Ba$_{8}$AsN$_{4}$ [C2/m] by r2SCAN+rVV10 -> incompressibility 26 GPa
CaMgAgZn [F-43m] by r²SCAN -> electronic density of states at the Fermi level N(E$_{F}$) 0.50 per eV per atom
Sc$_{4}$Ni$_{2}$CuGa [R$\bar{3}$m] by r²SCAN -> unscreened Drude ħω_p 4.16 eV, lowest principal unscreened plasma frequency 4.07 eV, lowest bulk plasmon energy 13.60 eV, solar absorptance α$_{s}$ (opaque) 43 %, daylight transmission at 10 nm thickness 40 %, hyperbolic bandwidth 0.00 eV
Cs$_{2}$SrV$_{3}$F$_{12}$ [C2/m] by r2SCAN+U -> CBM effective mass 6.90 mₑ
Nb$_{4}$Sn$_{3}$ [I4/mmm] by r²SCAN -> electronic density of states N(E$_{F}$) with SO coupling 0.67 per eV per atom
TaRh$_{5}$Al$_{4}$ [P4/mmm] by r²SCAN -> product of resistivity and electron mean free path along the least favourable axis 19.4 ×10⁻¹⁶ Ω m²
RbAgTcF$_{6}$ [P$\bar{3}$1c] by r²SCAN -> energy above the convex hull 42 meV atom⁻¹, cohesive energy E$_{c}$ 4.04 eV/atom, mass density 4.77 g/cc
Pd6Pt2Al [C2/m] by r²SCAN -> electronic density of states N(E$_{F}$) with SO coupling 1.10 per eV per atom